Relaxed structures from a DFT study of Te on O's site in Al2O3 (R-3c)

They can include metastable forms and reference structures, such as a clean host or a free molecule. Learned potentials proposed many of the starting structures, and made any amorphous part.

A periodic cell (Al76O113Te, charge +3, net moment 1 μB), relaxed in HSE06:
190
Lattice="4.7596 10.9917 -4.3321 7.1393 -9.6178 -4.3321 -11.8989 -1.374 -4.3321" pbc="T T T"
O -1.608 0.133 -11.848
Al 0.07 0.03 -11.084
Al -2.344 1.441 -10.573
Al 2.396 1.377 -10.586
Al 0.016 -2.836 -10.507
O -3.199 -0.094 -9.854
O -3.085 -2.733 -9.835
O -0.854 -1.303 -9.832
O 1.431 -0.026 -9.752
O 1.654 2.854 -9.754
O -0.925 4.137 -9.766
O -3.119 5.392 -9.754
O -3.109 -5.363 -9.731
O -0.93 -4.161 -9.675
O 1.646 -2.868 -9.729
O 4.027 -1.262 -9.747
O 6.233 -0.001 -9.749
O -0.711 1.261 -9.726
O 4.033 1.253 -9.748
O -3.102 2.869 -9.741
Al -4.776 -5.473 -8.903
Al 0.025 -5.536 -8.89
Al 2.386 -1.385 -8.906
Al 7.144 -1.365 -8.881
Al -4.745 2.749 -8.909
Al 4.775 2.74 -8.912
Al 0.005 2.776 -8.919
Al -2.403 6.869 -8.907
Al -2.39 -1.378 -8.762
Al -4.743 -8.21 -8.434
Al -2.345 -4.185 -8.389
Al 2.387 -4.138 -8.421
Al -4.828 -0.005 -8.407
Al 4.748 -0.002 -8.433
Al 0.022 0.05 -8.411
Al -2.379 4.14 -8.437
Al 2.39 4.09 -8.423
Al -4.772 8.24 -8.42
O -3.83 -9.599 -7.589
O -1.649 -8.364 -7.577
O -6.393 -8.337 -7.575
O 0.74 -6.779 -7.577
O -4.028 -6.733 -7.591
O -6.214 -5.471 -7.583
O -1.443 -5.531 -7.565
O 3.305 -5.501 -7.585
O 0.747 -4.263 -7.591
O -4.009 -4.186 -7.584
O 5.475 -4.207 -7.588
O -6.443 -2.634 -7.585
O -1.658 -2.641 -7.57
O 3.081 -2.632 -7.578
O -3.849 -1.37 -7.578
O 0.858 -1.378 -7.581
O 5.666 -1.361 -7.573
O -6.44 -0.119 -7.572
O -1.651 -0.115 -7.581
O 3.084 -0.119 -7.593
O -4 1.437 -7.596
O 0.745 1.505 -7.594
O 5.475 1.482 -7.584
O -6.197 2.711 -7.583
O 3.312 2.736 -7.584
O -1.449 2.776 -7.623
O -4.024 3.988 -7.584
O 0.73 4.019 -7.599
O 5.498 3.996 -7.572
O -1.662 5.62 -7.594
O 3.117 5.566 -7.587
O 0.921 6.834 -7.627
O -3.858 6.862 -7.582
O -6.437 8.102 -7.579
O -1.673 8.13 -7.587
O -4.049 9.723 -7.574
O 7.843 -2.64 -7.537
O 7.842 -0.101 -7.521
O 8.077 2.777 -7.541
O -6.404 5.537 -7.533
O 10.462 -1.472 -7.435
Al 9.523 -0.016 -6.905
Al 0.022 -2.815 -6.767
Al -2.344 1.431 -6.781
Al 2.385 1.381 -6.752
Al 7.09 1.415 -6.757
Al -2.38 -6.886 -6.736
Al 2.39 -6.883 -6.731
Al -7.139 -6.838 -6.747
Al 9.488 -2.846 -6.731
Al -4.819 -2.745 -6.744
Al 4.736 -2.741 -6.745
Al -7.147 1.363 -6.726
Al -4.729 5.469 -6.731
Al -0.017 5.5 -6.749
Al 4.765 5.477 -6.738
Al -2.385 9.616 -6.736
Al 2.404 -9.639 -6.274
Al -4.757 -5.496 -6.265
Al 0.016 -5.538 -6.258
Al 4.746 -5.472 -6.263
Al -7.176 -1.379 -6.257
Al -2.4 -1.372 -6.346
Al 2.375 -1.365 -6.266
Al -9.503 2.731 -6.253
Al -4.77 2.739 -6.264
Al 4.75 2.746 -6.262
Al 0.024 2.796 -6.289
Al 2.348 6.802 -6.301
Al -2.38 6.877 -6.256
Al 7.128 6.868 -6.257
Al 7.063 -1.372 -6.25
Te 2.998 9.626 -5.58
O -0.703 -4.026 -5.475
O -0.924 1.433 -5.519
O 1.673 -8.146 -5.412
O 6.406 -8.068 -5.434
O -0.916 -6.888 -5.41
O 3.844 -6.852 -5.409
O -3.103 -5.623 -5.442
O 1.656 -5.615 -5.412
O 6.406 -5.569 -5.423
O -5.48 -4 -5.427
O 4.018 -3.995 -5.418
O -8.096 -2.755 -5.416
O 1.429 -2.728 -5.417
O 6.2 -2.731 -5.398
O -10.263 -1.461 -5.423
O -5.509 -1.504 -5.44
O 4.012 -1.482 -5.42
O -7.873 0.107 -5.407
O 1.642 0.118 -5.435
O 6.4 0.128 -5.386
O -10.443 1.39 -5.415
O -5.68 1.363 -5.426
O 3.836 1.37 -5.419
O -7.861 2.622 -5.41
O -3.113 2.634 -5.44
O 1.663 2.644 -5.432
O 6.437 2.619 -5.411
O -5.477 4.218 -5.414
O -0.737 4.249 -5.432
O 4.036 4.222 -5.408
O -3.309 5.502 -5.421
O 1.446 5.469 -5.426
O 6.214 5.489 -5.408
O 4.017 6.747 -5.407
O -0.739 6.762 -5.413
O 1.558 8.171 -5.416
O 6.355 8.353 -5.401
O 3.99 -9.636 -5.312
O -3.239 -2.682 -5.341
O -0.86 -1.444 -5.302
O -3.093 0.015 -5.339
Al 0.008 0.114 -4.659
Al -2.345 -4.2 -4.615
Al 2.388 -4.139 -4.574
Al -9.514 0.012 -4.563
Al -4.822 -0.009 -4.584
Al 4.734 -0.008 -4.57
Al 2.368 4.121 -4.578
Al -2.372 4.163 -4.582
Al 4.761 -8.182 -4.525
Al 4.809 8.098 -4.415
Al 2.381 -6.865 -4.086
Al -4.806 -2.796 -4.084
Al 0.071 -2.787 -4.107
Al 4.734 -2.742 -4.094
Al -7.145 1.365 -4.08
Al 2.415 1.403 -4.111
Al -2.413 1.505 -4.126
Al 4.764 5.424 -4.089
Al -0.01 5.522 -4.105
Al -2.317 -1.345 -3.788
O -1.609 -2.981 -3.396
O -1.406 0.195 -3.443
O 3.078 -2.853 -3.25
O -4.055 -1.273 -3.315
O -6.217 -0.011 -3.253
O 3.274 0.002 -3.253
O -4.027 1.258 -3.261
O 0.758 1.363 -3.3
O -1.647 2.919 -3.27
O 0.931 4.162 -3.25
O 3.114 -5.377 -3.249
O 0.93 -4.141 -3.25
O 0.679 -1.23 -3.226
O 3.114 2.865 -3.247
O 3.121 5.357 -3.24
Al 2.356 -1.373 -2.404
Al -0.011 2.85 -2.419
Al 0.117 0.221 -2.051

A periodic cell (Al76O113Te, charge +2), relaxed in HSE06:
190
Lattice="4.7596 10.9917 -4.3321 7.1393 -9.6178 -4.3321 -11.8989 -1.374 -4.3321" pbc="T T T"
O -1.609 0.135 -11.835
Al 0.072 0.029 -11.083
Al -2.345 1.441 -10.577
Al 2.399 1.375 -10.584
Al 0.014 -2.83 -10.51
O -3.09 -2.729 -9.832
O -0.851 -1.3 -9.822
O -3.205 -0.089 -9.848
O 6.229 0.005 -9.751
O 1.653 2.851 -9.756
O -0.928 4.136 -9.766
O -3.125 5.39 -9.755
O -3.106 -5.359 -9.728
O -0.928 -4.159 -9.671
O 1.644 -2.868 -9.727
O 4.024 -1.26 -9.749
O 1.432 -0.022 -9.75
O -0.711 1.263 -9.727
O 4.034 1.256 -9.747
O -3.105 2.87 -9.745
Al -4.776 -5.455 -8.905
Al 0.023 -5.532 -8.89
Al 2.385 -1.383 -8.904
Al 7.16 -1.369 -8.907
Al -4.748 2.747 -8.913
Al 4.78 2.739 -8.915
Al 0.001 2.774 -8.917
Al -2.404 6.867 -8.908
Al -2.392 -1.378 -8.751
Al -4.743 -8.192 -8.436
Al -2.344 -4.18 -8.389
Al 2.381 -4.134 -8.421
Al -4.826 -0.006 -8.411
Al 0.015 0.047 -8.412
Al 4.752 -0.005 -8.436
Al -2.383 4.136 -8.436
Al 2.388 4.087 -8.42
Al -4.775 8.244 -8.42
O -3.828 -9.595 -7.591
O -1.641 -8.361 -7.575
O -6.395 -8.331 -7.573
O 0.742 -6.777 -7.576
O -4.028 -6.728 -7.589
O -6.219 -5.469 -7.582
O -1.444 -5.533 -7.567
O 3.297 -5.496 -7.584
O 0.742 -4.258 -7.591
O -4.014 -4.189 -7.592
O 5.467 -4.202 -7.591
O -6.442 -2.632 -7.584
O -1.665 -2.642 -7.567
O 3.08 -2.63 -7.579
O -3.853 -1.367 -7.58
O 0.86 -1.378 -7.583
O 5.662 -1.36 -7.576
O -6.439 -0.116 -7.573
O -1.65 -0.119 -7.582
O 3.084 -0.118 -7.593
O -4.009 1.45 -7.613
O 0.743 1.502 -7.598
O 5.473 1.482 -7.585
O -6.203 2.713 -7.586
O 3.309 2.731 -7.586
O -1.459 2.768 -7.626
O -4.03 3.993 -7.588
O 0.723 4.012 -7.603
O 5.495 3.995 -7.576
O -1.668 5.617 -7.597
O 3.107 5.555 -7.588
O 0.91 6.823 -7.646
O -3.859 6.864 -7.583
O -6.426 8.099 -7.561
O -1.669 8.13 -7.588
O -4.041 9.727 -7.569
O 7.831 -2.647 -7.519
O 7.832 -0.096 -7.513
O 8.078 2.776 -7.545
O -6.408 5.535 -7.535
O 10.457 -1.475 -7.419
Al 9.513 -0.02 -6.912
Al 0.009 -2.806 -6.76
Al -2.359 1.414 -6.776
Al 2.379 1.379 -6.75
Al 7.089 1.417 -6.757
Al -2.379 -6.886 -6.734
Al 2.393 -6.886 -6.73
Al -7.143 -6.837 -6.746
Al 9.48 -2.845 -6.732
Al -4.809 -2.745 -6.74
Al 4.735 -2.735 -6.746
Al -7.147 1.365 -6.727
Al -4.736 5.473 -6.733
Al -0.016 5.503 -6.748
Al 4.745 5.475 -6.739
Al -2.372 9.622 -6.738
Al 2.448 -9.654 -6.261
Al -4.762 -5.497 -6.266
Al 0.016 -5.537 -6.26
Al 4.744 -5.463 -6.266
Al -7.175 -1.381 -6.255
Al -2.409 -1.366 -6.306
Al 2.368 -1.364 -6.265
Al 7.059 -1.367 -6.26
Al -9.5 2.736 -6.256
Al -4.772 2.745 -6.27
Al 4.746 2.74 -6.265
Al 0.015 2.792 -6.29
Al 2.331 6.85 -6.268
Al -2.385 6.877 -6.258
Al 7.12 6.869 -6.256
Te 3.212 9.708 -5.555
O -0.705 -4.036 -5.48
O -0.922 1.434 -5.524
O 1.685 -8.153 -5.411
O 6.417 -7.97 -5.432
O -0.914 -6.892 -5.414
O 3.845 -6.844 -5.41
O -3.107 -5.631 -5.448
O 1.654 -5.619 -5.412
O 6.408 -5.527 -5.431
O -5.492 -4.005 -5.433
O 4.014 -3.99 -5.418
O -8.093 -2.759 -5.418
O -3.268 -2.707 -5.371
O 1.433 -2.737 -5.422
O 6.192 -2.718 -5.395
O -5.511 -1.501 -5.44
O 4.006 -1.479 -5.419
O -10.217 -1.442 -5.42
O -7.863 0.112 -5.406
O -3.125 0.075 -5.411
O 1.636 0.12 -5.433
O 6.394 0.13 -5.387
O -10.428 1.406 -5.409
O -5.68 1.372 -5.428
O 3.832 1.368 -5.42
O -7.858 2.626 -5.41
O 1.658 2.641 -5.432
O 6.433 2.618 -5.417
O -3.119 2.655 -5.446
O -5.482 4.221 -5.416
O -0.743 4.245 -5.435
O 4.033 4.203 -5.407
O -3.318 5.505 -5.423
O 1.438 5.458 -5.431
O 6.215 5.482 -5.412
O -0.765 6.745 -5.41
O 4.02 6.702 -5.4
O 1.509 8.148 -5.426
O 6.351 8.357 -5.401
O 4.048 -9.644 -5.326
O -0.843 -1.461 -5.32
Al -2.355 -4.209 -4.614
Al 2.386 -4.14 -4.573
Al -9.498 0.026 -4.555
Al -4.81 -0.003 -4.594
Al 4.731 -0.006 -4.568
Al -0.003 0.101 -4.641
Al 2.363 4.122 -4.585
Al -2.375 4.17 -4.584
Al 4.771 -8.18 -4.541
Al 4.782 8.082 -4.424
Al 2.383 -6.867 -4.087
Al -4.801 -2.798 -4.093
Al 0.069 -2.788 -4.115
Al 4.731 -2.738 -4.092
Al -7.132 1.365 -4.08
Al 2.405 1.403 -4.11
Al -2.423 1.509 -4.149
Al 4.758 5.42 -4.098
Al -0.013 5.528 -4.111
Al -2.287 -1.373 -3.603
O -1.442 0.201 -3.489
O -1.612 -3.017 -3.416
O 3.111 -5.376 -3.251
O 0.926 -4.143 -3.25
O -4.045 -1.266 -3.333
O 0.691 -1.227 -3.25
O -6.207 -0.009 -3.257
O 3.276 0.004 -3.254
O -4.025 1.262 -3.264
O 0.75 1.371 -3.288
O -1.655 2.928 -3.277
O 0.929 4.167 -3.254
O 3.076 -2.854 -3.25
O 3.112 2.863 -3.246
O 3.118 5.355 -3.239
Al 2.349 -1.37 -2.408
Al -0.021 2.874 -2.42
Al 0.14 0.278 -1.982

A periodic cell (Al76O113Te, charge +3, net moment 1 μB), relaxed in HSE06:
190
Lattice="4.7596 10.9917 -4.3321 7.1393 -9.6178 -4.3321 -11.8989 -1.374 -4.3321" pbc="T T T"
Al -0.003 -0.002 -11.066
Al 0.029 -2.741 -10.636
Al -2.371 1.385 -10.603
Al 2.383 1.373 -10.582
O -3.252 -5.451 -9.91
O -0.833 -4.182 -9.763
O -3.303 0.025 -9.752
O -3.117 2.859 -9.76
O 1.642 2.897 -9.759
O -3.094 5.382 -9.766
O 1.654 -2.856 -9.743
O -3.221 -2.796 -9.705
O -0.718 -1.268 -9.743
O 4.032 -1.263 -9.747
O 1.462 0.007 -9.737
O 6.215 -0.008 -9.744
O -0.722 1.261 -9.746
O 4.029 1.263 -9.742
O -0.957 4.072 -9.737
Al 0.131 -5.756 -9.027
Al 2.397 -1.359 -8.901
Al 7.143 -1.387 -8.943
Al -2.324 -1.215 -8.881
Al 0.003 2.737 -8.888
Al 4.767 2.732 -8.893
Al -4.761 2.76 -8.924
Al -2.393 6.873 -8.903
Al 2.392 -4.094 -8.454
Al -4.772 -8.316 -8.433
Al -4.77 0.038 -8.444
Al 0.044 0.037 -8.414
Al 4.769 0.008 -8.428
Al 9.519 -0.015 -8.408
Al -2.388 4.119 -8.421
Al 2.407 4.085 -8.396
Al -4.765 8.245 -8.414
Te -3.503 -3.93 -8.111
Al -1.116 -3.976 -8.043
O -3.838 -9.624 -7.567
O -6.414 -8.357 -7.589
O -1.66 -8.367 -7.578
O 0.798 -6.802 -7.616
O -4.057 -6.726 -7.629
O -1.269 -5.656 -7.58
O -6.187 -5.494 -7.597
O 3.272 -5.485 -7.594
O 5.485 -4.248 -7.59
O 0.657 -4.131 -7.586
O -6.41 -2.61 -7.556
O 3.104 -2.634 -7.574
O 7.856 -2.623 -7.596
O 5.661 -1.388 -7.596
O -3.8 -1.316 -7.552
O -6.402 -0.114 -7.571
O 3.146 -0.094 -7.565
O 7.858 -0.113 -7.577
O -1.63 -0.022 -7.574
O -4.025 1.496 -7.589
O 0.75 1.514 -7.582
O 5.499 1.487 -7.583
O 10.244 1.477 -7.569
O -6.217 2.748 -7.584
O 3.316 2.738 -7.574
O -1.443 2.769 -7.578
O 8.065 2.752 -7.589
O -4.03 4.011 -7.599
O 0.742 4.038 -7.619
O 5.489 4.012 -7.59
O -6.407 5.604 -7.595
O -1.646 5.614 -7.609
O 3.099 5.613 -7.627
O -3.836 6.87 -7.587
O 0.926 6.865 -7.605
O -6.421 8.125 -7.579
O -1.656 8.127 -7.577
O -4.036 9.726 -7.571
O -1.401 -2.363 -7.514
O 10.414 -1.401 -7.528
O 0.997 -1.295 -7.545
Al -2.39 -6.889 -6.754
Al 4.744 -2.776 -6.757
Al 9.501 -2.818 -6.757
Al -7.135 1.366 -6.757
Al 7.142 1.392 -6.753
Al -4.746 5.495 -6.767
Al -7.183 -6.898 -6.749
Al 2.402 -6.901 -6.747
Al -2.371 1.426 -6.734
Al 2.393 1.386 -6.728
Al -0.003 5.492 -6.749
Al 4.757 5.489 -6.75
Al -2.392 9.611 -6.728
Al -4.885 -2.503 -6.56
Al 0.169 -2.537 -6.543
Al 7.05 -1.336 -6.353
Al 4.693 -5.525 -6.311
Al -9.549 2.676 -6.309
Al -4.736 2.725 -6.293
Al 4.766 2.748 -6.255
Al 0.008 2.751 -6.251
Al -2.382 6.87 -6.259
Al 2.378 6.866 -6.259
Al 2.375 -9.626 -6.234
Al -4.882 -5.59 -6.176
Al 0.035 -5.562 -6.195
Al -7.22 -1.347 -6.241
Al -2.322 -1.287 -6.199
Al 2.467 -1.31 -6.241
Al 7.139 6.871 -6.249
O -3.145 -5.489 -5.603
O 6.316 -5.739 -5.477
O -5.474 -3.986 -5.454
O -0.735 -3.984 -5.476
O -7.899 2.561 -5.456
O 4.023 -9.746 -5.403
O 6.401 -8.175 -5.407
O 1.643 -8.129 -5.417
O -0.941 -6.878 -5.388
O 3.817 -6.887 -5.43
O 1.661 -5.594 -5.427
O 4.044 -4.018 -5.416
O 6.214 -2.766 -5.434
O -8.067 -2.75 -5.409
O -3.3 -2.692 -5.437
O 1.52 -2.696 -5.363
O -10.249 -1.495 -5.396
O 4.072 -1.481 -5.397
O -7.891 0.107 -5.4
O -3.109 0.135 -5.398
O 1.673 0.128 -5.395
O 6.41 0.119 -5.411
O -10.474 1.355 -5.414
O -5.69 1.378 -5.418
O -0.912 1.383 -5.405
O 3.849 1.381 -5.405
O -3.109 2.639 -5.432
O 1.658 2.64 -5.43
O 6.413 2.642 -5.418
O -5.445 4.221 -5.436
O -0.728 4.239 -5.436
O 4.03 4.237 -5.431
O -3.301 5.498 -5.426
O 1.458 5.495 -5.428
O 6.214 5.498 -5.426
O -0.728 6.752 -5.433
O 4.025 6.752 -5.425
O 1.652 8.347 -5.419
O 6.413 8.348 -5.412
O 3.829 9.594 -5.396
O -5.556 -1.422 -5.34
O -0.693 -1.436 -5.325
Al 6.97 -4.329 -4.76
Al 4.745 -8.262 -4.581
Al -2.383 -4.101 -4.585
Al 2.4 -4.12 -4.558
Al -9.538 -0.012 -4.563
Al 4.769 0.024 -4.562
Al -2.378 4.117 -4.604
Al 2.378 4.117 -4.601
Al 4.764 8.226 -4.587
Al -4.754 0.04 -4.535
Al 0.028 0.046 -4.525
Al 2.376 -6.878 -4.098
Al 4.755 -2.724 -4.08
Al -7.151 1.297 -4.076
Al -2.373 1.362 -4.091
Al 2.388 1.374 -4.093
Al -0.003 5.485 -4.109
Al 4.76 5.487 -4.109
Al -4.764 -2.741 -4.005
Al 0.003 -2.725 -3.995
O 3.1 -5.384 -3.263
O 0.919 -4.122 -3.256
O -1.661 -2.86 -3.251
O -1.68 2.85 -3.28
O 3.109 2.845 -3.262
O 0.902 4.081 -3.286
O 3.11 5.358 -3.257
O 3.121 -2.863 -3.238
O -4.027 -1.261 -3.237
O 0.739 -1.256 -3.205
O -6.214 -0.009 -3.224
O -1.452 0.002 -3.227
O 3.3 0.001 -3.238
O -4.02 1.247 -3.245
O 0.738 1.254 -3.243
Al -2.381 -1.366 -2.388
Al 2.382 -1.381 -2.39
Al -0.035 2.706 -2.443
Al 0 -0.025 -1.895

A periodic cell (Al76O113Te, charge +1, net moment 1 μB), relaxed in HSE06:
190
Lattice="4.7596 10.9917 -4.3321 7.1393 -9.6178 -4.3321 -11.8989 -1.374 -4.3321" pbc="T T T"
Al -0.004 -0.011 -11.065
Al 0.021 -2.745 -10.635
Al -2.372 1.384 -10.601
Al 2.382 1.36 -10.586
O -3.188 -5.534 -10.001
O -0.827 -4.189 -9.767
O -3.116 -2.745 -9.844
O -3.304 0.039 -9.757
O -0.72 1.264 -9.755
O -3.115 2.865 -9.762
O 1.651 2.859 -9.751
O -3.104 5.386 -9.751
O 1.653 -2.857 -9.741
O -0.712 -1.262 -9.748
O 4.031 -1.263 -9.739
O 1.464 0 -9.739
O 6.211 -0.004 -9.742
O 4.03 1.258 -9.742
O -0.949 4.084 -9.731
Al 0.118 -5.716 -9.005
Al 2.394 -1.36 -8.898
Al 7.142 -1.384 -8.919
Al -2.371 -1.292 -8.923
Al 0.006 2.736 -8.894
Al 4.759 2.737 -8.895
Al -4.758 2.769 -8.922
Al -2.388 6.878 -8.895
Al -4.771 -8.317 -8.43
Al 2.38 -4.096 -8.447
Al 0.02 0.021 -8.418
Al 4.774 0.004 -8.421
Al 9.52 -0.025 -8.403
Al -4.758 0.057 -8.439
Al -2.381 4.126 -8.426
Al 2.39 4.118 -8.424
Al -4.765 8.243 -8.419
Al -1.305 -3.994 -8.086
Te -3.667 -3.989 -7.865
O -3.836 -9.65 -7.58
O -6.423 -8.371 -7.591
O -1.655 -8.381 -7.582
O -4.052 -6.839 -7.607
O 0.799 -6.798 -7.617
O -1.292 -5.674 -7.579
O -6.227 -5.523 -7.576
O 3.273 -5.48 -7.59
O 5.484 -4.251 -7.598
O 0.612 -4.155 -7.604
O 3.106 -2.636 -7.572
O 7.856 -2.629 -7.611
O 5.673 -1.376 -7.588
O 10.447 -1.41 -7.563
O 0.995 -1.307 -7.551
O -6.405 -0.103 -7.578
O 3.144 -0.096 -7.568
O 7.848 -0.097 -7.609
O -1.627 -0.022 -7.58
O -4.022 1.527 -7.592
O 0.744 1.502 -7.585
O 5.495 1.492 -7.58
O 10.243 1.471 -7.572
O 3.311 2.749 -7.583
O -6.21 2.756 -7.587
O -1.446 2.768 -7.582
O 8.059 2.751 -7.591
O -4.026 4.024 -7.596
O 0.737 4.022 -7.599
O 5.491 4.014 -7.59
O -6.393 5.603 -7.593
O -1.651 5.614 -7.591
O 3.11 5.618 -7.607
O -3.835 6.876 -7.582
O 0.928 6.87 -7.582
O -6.411 8.124 -7.58
O -1.657 8.138 -7.56
O -4.03 9.72 -7.573
O -6.443 -2.591 -7.544
O -1.413 -2.367 -7.528
O -3.803 -1.206 -7.518
Al -7.172 -6.891 -6.755
Al -2.408 -6.913 -6.755
Al -7.122 1.371 -6.757
Al -4.743 5.502 -6.761
Al 2.401 -6.889 -6.742
Al 4.763 -2.765 -6.75
Al 9.483 -2.81 -6.69
Al -2.369 1.422 -6.741
Al 2.391 1.389 -6.741
Al 7.145 1.382 -6.749
Al -0.003 5.493 -6.744
Al 4.759 5.492 -6.75
Al -2.387 9.618 -6.723
Al 0.142 -2.574 -6.585
Al -4.873 -2.438 -6.575
Al 4.714 -5.512 -6.294
Al 7.117 -1.354 -6.309
Al -9.527 2.667 -6.338
Al -4.732 2.737 -6.289
Al 4.765 2.748 -6.261
Al 0.012 2.755 -6.258
Al -2.377 6.876 -6.253
Al 2.383 6.869 -6.252
Al 7.143 6.873 -6.252
Al 2.376 -9.624 -6.231
Al -4.868 -5.564 -6.196
Al 0.019 -5.55 -6.215
Al -7.227 -1.348 -6.247
Al -2.333 -1.278 -6.217
Al 2.455 -1.322 -6.243
O 6.346 -5.715 -5.473
O -3.129 -5.591 -5.459
O -0.748 -3.988 -5.461
O 6.188 -2.783 -5.472
O -7.871 2.564 -5.458
O 4.028 -9.738 -5.408
O 6.399 -8.171 -5.412
O 1.646 -8.128 -5.413
O -0.925 -6.887 -5.398
O 3.821 -6.879 -5.426
O 1.653 -5.593 -5.432
O -5.494 -3.972 -5.387
O 4.029 -4.022 -5.42
O -8.076 -2.748 -5.405
O 1.502 -2.711 -5.382
O -10.25 -1.499 -5.403
O 4.061 -1.481 -5.397
O -7.888 0.108 -5.403
O 1.671 0.124 -5.403
O 6.421 0.12 -5.407
O -3.1 0.156 -5.385
O -10.462 1.33 -5.441
O -5.676 1.379 -5.421
O -0.907 1.39 -5.405
O 3.852 1.375 -5.413
O 1.668 2.633 -5.441
O 6.412 2.65 -5.418
O -3.104 2.652 -5.429
O -5.445 4.225 -5.43
O -0.733 4.24 -5.44
O 4.037 4.233 -5.439
O -3.304 5.505 -5.421
O 1.458 5.494 -5.436
O 6.217 5.501 -5.427
O -0.729 6.755 -5.427
O 4.037 6.754 -5.431
O 6.409 8.348 -5.415
O 1.653 8.352 -5.417
O 3.833 9.602 -5.401
O -3.294 -2.631 -5.339
O -5.57 -1.4 -5.334
O -0.692 -1.44 -5.342
Al 7.122 -4.306 -4.8
Al 4.746 -8.262 -4.577
Al -2.394 -4.095 -4.569
Al 2.397 -4.119 -4.561
Al -9.537 -0.014 -4.568
Al 4.775 0.014 -4.564
Al -2.376 4.127 -4.595
Al 2.384 4.124 -4.609
Al 4.757 8.228 -4.58
Al -4.75 0.046 -4.528
Al 0.025 0.039 -4.538
Al 2.375 -6.878 -4.096
Al 4.785 -2.751 -4.082
Al -7.149 1.312 -4.084
Al -2.37 1.371 -4.092
Al 2.387 1.375 -4.104
Al 0.008 5.483 -4.105
Al 4.758 5.494 -4.108
Al -4.761 -2.743 -4.015
Al -0.003 -2.729 -4.018
O 3.093 -5.388 -3.259
O 0.921 -4.12 -3.261
O 0.735 1.248 -3.252
O 3.125 2.84 -3.273
O -1.678 2.852 -3.271
O 0.901 4.045 -3.341
O 3.125 5.364 -3.29
O -1.651 -2.857 -3.234
O 3.12 -2.863 -3.243
O 0.738 -1.261 -3.217
O -4.041 -1.248 -3.218
O -6.217 0.005 -3.22
O -1.452 0.002 -3.232
O 3.286 0.009 -3.238
O -4.018 1.259 -3.24
Al -2.384 -1.365 -2.387
Al 2.38 -1.384 -2.397
Al -0.022 2.713 -2.443
Al -0.001 -0.022 -1.904
